* SrMgGa₄ intermetallic in #187, (112̄0)-oriented surface, slab thickness = 6.6 Å: DFT (r2SCAN) D(E) averaged from about 0.2 eV below to about 0.2 eV above EF 0.472 states/eV per atom
* CuRbFCl₂ in #140, (100)-oriented surface, slab thickness = 3.6 Å: hybrid DFT (HSE06) (remark: doubtful: the k-mesh, or the interpolation on it, may be too coarse) D(E) averaged from about 0.2 eV below to about 0.2 eV above EF 0.219 states/eV per atom
* LaRhPdSi₂ (lanthanum rhodium palladium silicide) in #119, (100)-oriented surface, slab thickness = 4.1 Å: hybrid DFT (HSE06) D(E) averaged from about 0.2 eV below to about 0.2 eV above EF 0.541 states/eV per atom
* Pt3Pd2Zn4 in P-3m1, (11-20) surface, 6.4 Å film: OFR2 D(E) averaged from about 0.2 eV below to about 0.2 eV above EF 0.361 states/eV per atom
* LaCoZn intermetallic in #189: hybrid DFT (HSE06) D(E) averaged from about 0.2 eV below to about 0.2 eV above EF 0.458 states/eV per atom
* VIr8 in I4/mmm: optB88-vdW D(E) averaged from about 0.2 eV below to about 0.2 eV above EF 0.851 states/eV per atom
* EuIn4 in C2/m: DFT (PBEsol) (remark: doubtful) D(E) averaged from about 0.2 eV below to about 0.2 eV above EF 0.583 states/eV per atom
* SrMgAuAg intermetallic in #160, (112̄0)-oriented surface, slab thickness = 9.4 Å: DFT (r2SCAN) D(E) averaged from about 0.2 eV below to about 0.2 eV above EF 0.440 states/eV per atom
* tistarite (Ti₂O₃): r2SCAN+D3(BJ) D(E) averaged from about 0.2 eV below to about 0.2 eV above EF 0.434 states/eV per atom
* Co₄Ni₅ intermetallic in #139, (100)-oriented surface, slab thickness = 11.0 Å: r2SCAN+rVV10 D(E) averaged from about 0.2 eV below to about 0.2 eV above EF 0.949 states/eV per atom, spin polarisation in the vicinity of the Fermi level -71.69 %, maximum atom-resolved spin moment 2.126 μB
* Ni₃Si (nickel silicide) in #139: TASK D(E) averaged from about 0.2 eV below to about 0.2 eV above EF 0.854 states/eV per atom
* Sc₂TiNbGe₂ (scandium titanium niobium germanide) in #115: DFT (PBEsol) D(E) averaged from about 0.2 eV below to about 0.2 eV above EF 0.879 states/eV per atom, G_VRH 46.28 GPa, Young's modulus (Voigt–Reuss–Hill average) 122.3 GPa, elastic constant C11 140.2 GPa, elastic constant C12 122.2 GPa, elastic constant C13 67.75 GPa
* SrCuSn₂ intermetallic, (001)-cut slab, approximately 9 Å thick, with Al on the outermost Sn sites: DFT (r2SCAN) D(E) averaged from about 0.2 eV below to about 0.2 eV above EF 0.436 states/eV per atom
* SrPdP in P63/mmc: HSE03 D(E) averaged from about 0.2 eV below to about 0.2 eV above EF 0.329 states/eV per atom
* MgTaN₂ (magnesium tantalum nitride) in #141, (101)-oriented surface, slab thickness = 11.5 Å: rev-vdW-DF2 D(E) averaged from about 0.2 eV below to about 0.2 eV above EF 0.272 states/eV per atom
* TaCuZn₂ intermetallic in #99, (110)-oriented surface, slab thickness = 7.9 Å: DFT (r2SCAN) D(E) averaged from about 0.2 eV below to about 0.2 eV above EF 0.498 states/eV per atom
* NbTi₄CN₄ in #139: hybrid DFT (HSE06) D(E) averaged from about 0.2 eV below to about 0.2 eV above EF 0.328 states/eV per atom
* Zr3TiRh4 in P4/mmm, (110) surface, 4.4 Å film: DFT (r2SCAN) (remark: doubtful) D(E) averaged from about 0.2 eV below to about 0.2 eV above EF 0.805 states/eV per atom
* NiCuS₄ (nickel copper sulfide) in #15, 2D sheet, 2 layers thick: r2SCAN+rVV10 (remark: doubtful: the average over energy may be far from the value at the Fermi level itself, and can even change the other way) D(E) averaged from about 0.2 eV below to about 0.2 eV above EF 0.584 states/eV per atom
* Nb₂O₂F₃ in #15, (001)-oriented surface, slab thickness = 8.1 Å: r2SCAN+rVV10 D(E) averaged from about 0.2 eV below to about 0.2 eV above EF 0.412 states/eV per atom
* RuPt₂Au intermetallic in #166, (112̄0)-oriented surface, slab thickness = 6.9 Å: SOGGA D(E) averaged from about 0.2 eV below to about 0.2 eV above EF 1.455 states/eV per atom
* AuSn₄Sb (gold tin antimonide) in #15, (001)-oriented surface, slab thickness = 8.8 Å: HISS D(E) averaged from about 0.2 eV below to about 0.2 eV above EF 0.400 states/eV per atom
* ordered Ba₀.₅Sr₀.₅Al in #63, (110)-oriented surface, slab thickness = 8.8 Å: hybrid DFT (HSE06) D(E) averaged from about 0.2 eV below to about 0.2 eV above EF 0.788 states/eV per atom
* TiTaZnC in R3m, (11-20) surface, 4.6 Å film: hybrid DFT (HSE06) D(E) averaged from about 0.2 eV below to about 0.2 eV above EF 0.465 states/eV per atom